| Formula | Symmetry | Functional | Tuned fraction of short-range exact exchange [%] | ⟨r²⟩ − ⟨r⟩² of the Wannier function used for tuning [Å²] |
|---|---|---|---|---|
| Hg$_3$Ga$_4$Se$_9$ | P1 | an optimally tuned hybrid (PBE-based) | 29.2 | 2.73 |
| Cs2NaInF6 | Fm-3m | an optimally tuned hybrid (PBE-based) | 39.6 | 5.15 |
| LiTlZn$_2$Te$_4$ | I$\bar{4}$2m | an optimally tuned hybrid (PBE-based) | 28.8 | 7.89 |
| K$_2$Sn$_2$O$_3$ | I2$_1$3 | an optimally tuned hybrid (PBE-based) | 44.3 | 1.87 |
| Sr2LuNbO6 | P21/c | an optimally tuned hybrid (PBE-based) | 24.9 | 1.27 |
| KBaSb | P6$_3$/mmc | an optimally tuned hybrid (PBE-based) | 25.0 | 4.38 |
| Ra$_2$MgF$_6$ | I4/mmm | an optimally tuned hybrid (PBE-based) | 41.2 | 1.17 |
| K$_2$CuAuCl$_6$ | P2$_1$/c | an optimally tuned hybrid (PBE-based) | 29.7 | 2.65 |
| KAu$_3$S$_2$ | P$\bar{3}$m1 | an optimally tuned hybrid (PBE-based) | 32.1 | 1.40 |
| AgAuSe | Cmcm | an optimally tuned hybrid (PBE-based) | 24.9 | 2.93 |
| TlNbO$_4$ | P2/c | an optimally tuned hybrid (PBE-based) | 19.7 | 1.10 |
| Li$_4$AgI$_5$ | I$\bar{4}$ | an optimally tuned hybrid (PBE-based) | 53.2 | 2.28 |
| Mg$_3$TeSe$_2$ | Imm2 | an optimally tuned hybrid (PBE-based) | 42.7 | 2.81 |
| K$_2$CuNbSe$_4$ | Fddd | an optimally tuned hybrid (PBE-based) | 29.8 | 2.55 |
| Au7P10I | P-31m | an optimally tuned hybrid (PBE-based) | 32.4 | 3.23 |
| NaTl$_2$O$_2$F$_3$ | R$\bar{3}$m | an optimally tuned hybrid (PBE-based) | 19.9 | 1.04 |
| CaGeN$_2$ | I$\bar{4}$2d | an optimally tuned hybrid (PBE-based) | 20.6 | 1.63 |
| Tl$_3$BaCl$_5$ | I4/mmm | an optimally tuned hybrid (PBE-based) | 41.9 | 1.66 |
| Ac$_2$TeSeF$_2$ | P4/nmm | an optimally tuned hybrid (PBE-based) | 38.6 | 3.85 |
| CsMg4P3 | P4/mmm | an optimally tuned hybrid (PBE-based) | 27.2 | 3.18 |
| Cs$_2$NaTlF$_6$ | Fm$\bar{3}$m | an optimally tuned hybrid (PBE-based) | 36.8 | 5.17 |
| NaInS$_2$ | R$\bar{3}$m | an optimally tuned hybrid (PBE-based) | 25.3 | 2.45 |
| SrBi$_2$O$_6$ | P$\bar{3}$1m | an optimally tuned hybrid (PBE-based) | 20.3 | 0.95 |
| NaCuTe | I4mm | an optimally tuned hybrid (PBE-based) | 34.1 | 3.35 |